According to HSE06@PBE, InGa2AlAs4 in Cm has a calculated Eg of 0.89 eV. At the GW (G₀W₀@PBEsol) level, cubic SrTiO3 in Pm-3m (cell parameters taken from BaTiO3) shows a calculated Eg of 3.19 eV. Experimentally, unstrained SrTiO3 (perovskite, Pm-3m) has a band gap of 3.25 eV (indirect).